First-principles data

With RPBE, we obtain for a freestanding sheet of SnPbS$_2$ (-0.75% in-plane biaxial strain) (remark: doubtful) an E$_{vac}$ − E$_{VBM}$ of 4.7 eV.